SnSc4SiS2 [No. 119] by DFT (r2SCAN) -> bulk modulus B 83 GPa
AlIn4P3As2 [No. 119] by r²SCANh -> theoretical direct band gap 1.544 eV
AgZrGe [No. 129] by DFT (r2SCAN) -> cell volume per atom 18 A^3/atom
Co3Fe5 [No. 139] by DFT (r2SCAN) -> net magnetic moment μ 2.4 μB/atom